Computed values

- the gas-phase reaction AlEt2Cl → AlHEtCl + C2H4: ωB97M(2)//PBE0-D3(BJ) (remark: the same calculation in ωB97M-V missed its lab check) activation enthalpy at 298 K (one step) 144.3 kJ/mol
- gas-phase reaction SeH(iPr) → SeH2 + propene: r2SCAN-D4//PBE0-D3(BJ) (remark: not checked against measurements) activation enthalpy at 298 K (one step) 208.5 kJ/mol
- gas-phase reaction CH3CH2SH + SiH(NH2)3 → H2 + Si(NH2)3(SCH2CH3), second reactant: a molecular model of a hydride on nitride; surface modeled: silicon nitride: r2SCAN-D4//ωB97X-D3(BJ) (remark: not checked against measurements) activation enthalpy at 298 K (from separated reactants, singlet path) 126.5 kJ/mol
- gas-phase reaction AsH2(iBu) → AsH + isobutane: CCSD(T)//PBE0-D3(BJ) (remark: not checked against measurements; the products need a change of spin) activation enthalpy at 298 K (one step) 199.0 kJ/mol